First-principles data

compound  space group  case  functional  remark  result  expt.
CrTaO4 (chromium tantalate)  Cmmm, No. 65  (010)-oriented surface, 13.1 Å film  GGA-PBEsol  -  γ_surf 0.68 J/m^2  -
In2SeS  Pmn21  (100) surface, 6.0 Å film  GGA-PBEsol  -  E_vac − E_CBM 4.74 eV  -
MoTi4N5  C2/m, No. 12  -  PET-MAD-S 1.6 (machine-learned potential)  -  Hill shear modulus 128.3 GPa; modulus of elasticity (Hill average) 332.9 GPa  -
FeB-type lanthanum monosilicide  -  neutral V_{La}, 32-atom cell, Si-rich  GGA-PBEsol  -  formation energy E_f 1.58 eV  -
B2 ZnTi  Pm-3m, No. 221  (110)-oriented surface, 11.0 Å film  GGA-PBEsol  -  average distance from each atom to its closest neighbor 2.683 Å; film thickness measured between the outermost atomic centers 8.800 Å; shortest interatomic contact 2.683 Å  -
TiZrSi2  Pmc21, No. 26  (010)-oriented surface, 5.1 Å film  DFT-LDA  doubtful: it includes the strain energy of another functional's geometry  γ_surf 2.61 J/m^2  -
ThCr2Si2-type Ir2YSi2  -  -  GGA-PBE  -  electronic DOS in a window of about ±0.4 eV centered on the Fermi energy 0.320 states/eV per atom  -
AlTiPr2O6  R-3, No. 148  -  GGA-PBE  -  density ρ 6.527 g/cm^3; average distance from each atom to its closest neighbor 2.031 Å; unit-cell edge length a 5.483 Å; c-axis length 13.27 Å; mean Ti–neighbor distance (6 nearest neighbors) 1.989 Å; mean Al–neighbor distance (6 nearest neighbors) 1.911 Å  -
Cd6TeS3Se2  Cm, No. 8  -  PBE+D3(BJ)  -  E_form -0.57 eV atom⁻¹  -
Al2O3 (alumina)  R3m, No. 160  (11-20)-oriented surface, 9.0 Å film  AM05  doubtful: it includes the strain energy of another functional's geometry  γ_surf 1.81 J/m^2  Al2O3 (phase not stated): mean surface energy 0.905 J/m² (polycrystal)
rutile titanium dioxide  P42/mnm, No. 136  Ga_{Ti}, under +1.2% of biaxial strain in the (001) plane, 1 in 8  GGA-PBEsol  -  substitutional energy 5.55 eV  -
NiPdSi  Cm, No. 8  As_{Si} (next to 4 Ni and 5 Pd), 1 in 9  GGA-PBEsol  -  unit-cell edge length a 6.347 Å; b lattice parameter 11.31 Å; c-axis length 3.169 Å; average distance from the dopant site to its 9 nearest neighbors 2.446 Å; volume change per atom 0.974 %  -
AlCu2Ni  P3m1, No. 156  -  EAM (force field)  -  C44 24.99 GPa; ν (Hill average) 0.331; polycrystalline P-wave velocity 3.959 km/s; speed of sound (shear waves, polycrystal) 1.990 km/s; Debye temperature (elastic) 285.5 K  -
Ti4ZrHfN6  P-1, No. 2  neutral V_{Ti} (site 1 of 2), 24-atom cell, from the pure elements  GGA-PBEsol  doubtful: it relaxed to a cell whose proportions differ from the given one's by over 8%  formation energy E_f 3.84 eV  -
PdAuSn8  C222  (010) surface, 17.6 Å film  WC  -  electronic DOS in a window of about ±0.2 eV centered on the Fermi energy 0.465 states/eV per atom  -
SnPbS2  P4/mmm  (110) surface, 11.8 Å film  GGA-PBEsol  -  γ_surf 0.16 J/m^2  -
Ga5CoY  P4/mmm, No. 123  neutral Co_{i}, 28-atom cell, from the pure elements  r2SCAN meta-GGA  doubtful: it includes the strain energy of another functional's geometry  formation energy E_f 0.71 eV  -
Zn4MgS5  R3m, No. 160  (11-20)-oriented surface, 7.8 Å film  GGA-PBE  -  ionisation energy 6.21 eV  -
Ni3PdSi4  P21/m, No. 11  (010)-oriented surface, 6.8 Å film  GGA-PBE  -  γ_surf 1.64 J/m^2  -
ScInO3  C2/m, No. 12  (100)-oriented surface, 11.6 Å film  GGA-PBE  -  average distance from each atom to its closest neighbor 2.070 Å; film thickness measured between the outermost atomic centers 10.12 Å; shortest interatomic contact 2.000 Å  -
Nowotny–Juza lithium zinc phosphide  -  (110)-oriented surface, 10.2 Å film  GGA-PBE  -  E_vac − E_CBM 2.96 eV  -
InGaAl2N4  P-42m  Sn substituting for In, 1 in 4  PBE+D3(BJ)  doubtful  M_tot per cell 0.000 μB; maximum spin magnetic moment on a single atom 0.000 μB  -
NbZrN2  P-6m2, No. 187  (11-20)-oriented surface, 9.2 Å film  GGA-PBE  -  electronic DOS in a window of about ±0.2 eV centered on the Fermi energy 0.565 states/eV per atom  -
Al3Ga2InN6  P1, No. 1  -  HSE06 hybrid DFT  -  theoretical largest Eg near the Fermi energy 3.268 eV; theoretical E_gap (HOMO-LUMO) 3.268 eV  -